Computed values

Compound, Symmetry, Theory, E_form [eV atom⁻¹], measured
Fe4PtNi3, "R3m, No. 160", r²SCAN, 0.0, -
NiSn, "P6/mmm, No. 191", SevenNet-0 (machine-learned potential), -0.3, NiSn (phase not stated): formation enthalpy = -62.7 kJ/mol (298 K)